Computed values

AuBiIn [F-43m] by r2SCAN -> formation energy -0.07 eV per atom
BaMgPd2Al2 [P-3m1] by HSE06 -> formation energy -0.73 eV per atom
Na2PdS2 [Cmc21] by LDA (remark: doubtful: it includes the strain energy of another functional's geometry) -> formation energy -0.93 eV per atom
NiGa2Se4 [P-42m] by PBEsol -> formation energy -0.39 eV per atom